C on O's site in a stack of monoclinic HfO2(001) between TaC(001) electrodes, 1.3 Å from the electrode's outer plane at interface 1, at a site bonded to 2 Hf + 1 Ta, 7.5×10¹³ per cm²
functional: DFT (r2SCAN)
remark: one site in one model; the defect moves or rebonds away from this site; not checked against measurements
formation energy at the electrode's Fermi level (against graphite and O2 molecules): 5.66 eV

bare Mo(110) surface, reaction Mo(PhEt)2 → C16H19Mo* + H* (by C-H scission; Mo(PhEt)2 = bis(ethylbenzene)molybdenum) at a full inhibitor layer of butanal (bound by butanal → C4H7O* + ½ H2; 5.9 per nm²), less one molecule per cell,, 1.54 nm² cell, gas at 10 Pa
functional: transition-state theory on optB88-vdW//r²SCAN+rVV10
remark: not checked against measurements; with estimated vibrations
Arrhenius activation energy of the reaction from the adsorbed state (250 °C): 1.64 eV
log10 of the rate constant of the reaction from the adsorbed state in s⁻¹ (250 °C): -3.3
log10 of the reverse rate constant in s⁻¹ (250 °C): 5.9
log10 of the reaction probability per collision (250 °C): -14.4

single Mn atom on suspended single-layer 1H-WS2 with one V_S in the top face
functional: rev-vdW-DF2 on r²SCAN+rVV10 geometries
remark: the same calculation in r2SCAN+rVV10 missed its lab check
binding energy (at its deepest site, against the free atom, positive if bound): 3.19 eV
energy relative to the free atom (at the transition state for passing through): 1.43 eV
energy relative to an adatom on the pristine sheet (at its deepest site): -2.75 eV
energy relative to an adatom on the pristine sheet (at the transition state for passing through): 1.87 eV

gaseous Ru(C2H5)Cp(CO)
functional: ωB97X-D3(BJ)
dipole moment: 2.50 D

elementary step CH3CH(CH3)NH* + * → CH3CH(CH3)N* + H* on CoSi2(111) with Si termination
functional: harmonic transition-state theory on optB88-vdW//rev-vdW-DF2
remark: the same calculation in rev-vdW-DF2 missed its lab check on barriers
log10 of the forward rate constant in s⁻¹ (200 °C): -0.7
log10 of the forward rate constant in s⁻¹ (300 °C): 1.8
log10 of the forward rate constant in s⁻¹ (400 °C): 3.5
log10 of the backward rate constant in s⁻¹ (300 °C, per site at unit coverages): 6.7

F segregated at the fcc Rh Σ5 (210)[001] symmetric tilt GB, interstitial, 3.1 solute atoms per nm²
functional: r²SCAN + Landauer transport
remark: this method missed its lab check on pure metals' clean boundaries; the solute changed the boundary's structure; may not be converged
specific resistance added to the clean boundary's: 0.176 fΩ m²
specific resistance: 0.485 fΩ m²
mean electron reflection probability: 53.3 %
Landauer conductance per area: 1.099 ×10¹⁵ S/m²

a-InGaZnO4 at a low density of 4.75 g/cm³, O atom (bonded to 2 In and 1 Zn at 1.95 to 2.06 Å), defect-free, quenched sample 3
functional: DFT (r2SCAN)
remark: such values missed their lab check; a learned potential made the glass
quadrupole coupling C_Q of ¹⁷O: 5.40 MHz
field-gradient asymmetry η: 0.37

wurtzite AlN:Hf with 12.5% cation-site substitution and 4.17% of cation sites vacant for charge compensation, stress-free, one quasi-random Al40Hf6N48 cell
functional: DFT (PBEsol)
remark: the same calculation in r2SCAN+rVV10 missed its lab check
electromechanical coupling kt²: 18.6 %

substitutional Re on the Ru site in amorphous Ru50Ta50, mean over sites
functional: PBEsol on r²SCAN geometries
remark: not checked against measurements; a learned potential made the glass; only 2 sites gave a value; sites were chosen for an easy hop of the host's atom
binding energy to a neighbouring Ru vacancy (positive if they attract): -0.19 eV
barrier to hop into a neighbouring Ru vacancy: 0.63 eV

splitting of CCHCHCHC* into co-products CHCHC* and CHC* on the (10-11) face of ruthenium
functional: harmonic transition-state theory on r²SCAN+rVV10//rev-vdW-DF2
remark: the same calculation in rev-vdW-DF2 missed its lab check on barriers
log10 of the forward rate constant in s⁻¹ (200 °C): 2.0
log10 of the forward rate constant in s⁻¹ (300 °C): 3.9
log10 of the forward rate constant in s⁻¹ (400 °C): 5.3
log10 of the backward rate constant in s⁻¹ (300 °C, per site at unit coverages): 2.1

SiH2Me2 adsorbed on α-cristobalite SiO2(101) with 4.9 single silanols per nm², coverage 0.61 per nm², intact
functional: r²SCAN+rVV10
net Bader charge on the adsorbate: 0.03 e
vacuum level shift on adsorption: -0.05 eV

bare NiAl(110), O atom (bonded to 2 H, and to Al of the surface) of intact adsorbed H2O, coverage 1.08 per nm²
functional: PBEsol ΔSCF on r²SCAN+rVV10 geometries
remark: its lab check passed, but had no case like this
core-level O 1s binding energy (from the Fermi level, calibrated to one measured line): 534.09 eV

AlAs, substitutional oxygen on the arsenic site
functional: DFT (r2SCAN)
remark: this charge state isn't settled
distance from the O atom to its nearest neighbour, Al (charge +1): 1.95 Å
displacement of the O atom from the lattice site (charge +1): 0.57 Å
distance from the O atom to its nearest neighbour, Al (charge 0): 1.93 Å
displacement of the O atom from the lattice site (charge 0): 0.64 Å
distance from the O atom to its nearest neighbour, Al (charge -1): 1.86 Å
displacement of the O atom from the lattice site (charge -1): 0.83 Å

oxygen vacancy in TiN(001)/a-SiO2/TiN(001) stack (+1.7 O/nm²), 3.8 Å from the electrode's outer plane at interface 2, in the amorphous SiO2, at a site bonded to 2 Si, 8.6×10¹³ per cm²
functional: DFT (r2SCAN)
remark: one site in one model; only its sign was checked against measurements
shift of the electron barrier (positive if the effective work function rises): -0.09 eV

bare (0001)-oriented α-Al2O3 substrate, ordered monolayer of the phosphonic acid C8H19O3P (R-PO(OH)2 → RPO3H* + H*, R = octyl, H* on a surface anion), 5.11 molecules per nm², 1 per cell
functional: r²SCAN+rVV10 on rev-vdW-DF2 geometries
remark: not checked against measurements; protons moved, so the layer isn't quite the equation's product; includes a rearrangement of the surface
reaction energy per molecule (from the uncoated surface and the gas, negative if favourable): -4.30 eV

unsupported (001) thin film of β-phase (C2/m) Ga2O3 with a thickness of 4 cation layers, indexed on a 12.2 × 3.0 × 5.8 Å cell, bare
functional: r²SCAN+rVV10
remark: not checked against measurements; it may have no barrier to the lower form; only metastable
polar displacement of the cations relative to the anions in the film's middle (in-plane magnitude): 0.059 Å
polar displacement of the cations relative to the anions in the film's middle (out-of-plane magnitude): 0.030 Å

baddeleyite-type HfO2, tantalum interstitial defect, net spin 1 μB at charge +2 and 0 μB at charge +1
functional: HISS
remark: such barriers missed their lab check, and real ones can be far lower
classical capture barrier from the configuration-coordinate curves (electron capture at charge +2): 0.32 eV
Marcus capture barrier (electron capture at charge +2): 0.25 eV

cubic Cu in Fm-3m, Mo-P complex formed by replacing two Cu atoms with one Mo and one P, 108-site supercell, 2.43 Å apart, on lattice sites 2.53 Å apart, sharing 4 host neighbours
functional: PBEsol on rescaled r²SCAN geometries
remark: the same calculation in r2SCAN missed its lab check on indium's pairs in Cu and Ag
binding energy (positive if they attract): 0.434 eV

Y in place of Hf paired with a vacancy of O at the 180° domain wall on (010) in polar orthorhombic (Pca21) HfO2, with the tetragonal pattern reversed and the polar layers in register, which is locally Pbca, charge +1, defect at (0, 0, 0) and (0.25, -0.25, 0.25) of the non-polar parent's cell, 3-fold O site, one defect per 53 Å² of wall, wall moving with oxygen staying in its cation tetrahedron
functional: LDA on r²SCAN+rVV10 geometries
remark: not checked against measurements
barrier for the same area of wall without the defect: 1.975 eV

single Pt atom on freestanding monolayer 1H-MoS2 with a top-and-bottom S pair both substituted by O
functional: RPBE on r²SCAN+rVV10 geometries
remark: the same calculation in r2SCAN+rVV10 missed its lab check
energy relative to the free atom (at the transition state for passing through): 2.43 eV
energy relative to an adatom on the pristine sheet (at the transition state for passing through): 4.57 eV

InP, interstitial phosphorus, in its lowest form at each charge
functional: hybrid DFT (HSE06)
change in formation energy at a hydrostatic volume change of -1.5% (charge 0): 152 meV
change in formation energy at a hydrostatic volume change of +1.5% (charge 0): -148 meV
change in formation energy at -1% strain under uniaxial stress along [110] in the most favourable orientation (charge 0): -5 meV
change in formation energy at +1% strain under uniaxial stress along [110] in the most favourable orientation (charge 0): -86 meV

Si, nitrogen interstitial defect neighboring substitutional selenium, charge +1, Cs symmetry, local vibrational mode: the highest of 3
functional: DFT (r2SCAN)
share of the mode's kinetic energy (on the defect's N): 0.81
share of the mode's kinetic energy (on a Si 1.71 Å from the defect's N): 0.08
share of the mode's kinetic energy (on a Si 1.73 Å from the defect's N): 0.07
share of the mode's kinetic energy (on a Si 1.76 Å from the defect's N): 0.04
angle of the motion from a ⟨111⟩ direction (for the defect's N): 9 degrees

acetylacetonate detachment step on Al–Sc-terminated Al3Sc(111) (Al(N(CH3)2)2(acac)* → Al(N(CH3)2)2* + acac*), acac: acetylacetonate
functional: rev-vdW-DF2
remark: this method missed its lab check; DFT didn't follow the whole path
activation barrier from the adsorbed reactant: 0.81 eV
energy of the transition state relative to the gas-phase reactant: -1.22 eV

cubic AlMo3 in Pm-3n, free-standing (100) nanofilm (thickness 0.93 nm), 7 atomic layers, both faces Al/Mo-terminated, 300 K, current along the more conductive in-plane <100> axis
functional: PBEsol on rescaled r²SCAN geometries
remark: not checked against measurements
ballistic conductance per width (Fermi level shifted by -0.2 eV): 8.11 G₀/nm
ballistic conductance per width (Fermi level shifted by -0.1 eV): 7.77 G₀/nm
ballistic conductance per width (Fermi level shifted by +0.1 eV): 6.79 G₀/nm
ballistic conductance per width (Fermi level shifted by +0.2 eV): 7.30 G₀/nm